DFT results

formula	space group	system	functional	computed band gap [eV]
Pb2ScBiO6	R-3	-	HSE06	2.83
C2N2S3	Pnma	-	HSE06+D3(BJ)	3.63
Sr2IrCoSi2	P-4m2	-	HSE06	0.00
SrPbBi2	P4/mmm	-	HSE06	0.00
NiPd2Sn4	Cm	-	BEEF-vdW	0.00
ordered SrTe0.75S0.25	Pm-3m	+2% axial strain in the [001] direction	GW (G₀W₀@PBE)	2.88
Ca2ScO3F	P4/nmm	at the lattice parameters of Sr2ScO3F	HSE06	4.44
C18H12N2Se2	P-1	under an applied pressure of 2 GPa	HSE06+D3(BJ)	0.00
POF	P21	+2.4% uniaxial strain along [001]	SG4	4.00
AsP3	R3m	-	LDA	0.00
Ag2HgSiSe4	I-42m	-	r2SCAN	0.28
Fe4Co2PdNi	P4mm	under an applied pressure of 6 GPa	LDA	0.00